Computed values

Calculations on PaPdKS3 in Cmcm with DFT-r2SCAN yield a m_e* of 9.70 m₀.